Computed values

Task: estimate the PBEsol ΔSCF on r²SCAN+rVV10 geometries result for a surface Al atom (bonded to 3 O, and to 2 O of the adsorbate; 0.5 Å below the adsorbate-free surface's top heavy atom) beside reacted acetylacetone (enol) (split into C5H7O2 (on Al) and H (on O)) on bare a-Al₂O₃ (coverage 0.90 per nm²) (remark: one small patch, and a learned potential made the glass; other products may be lower).
Answer: XPS chemical shift of Al 2p3/2 from the substrate component -0.02 eV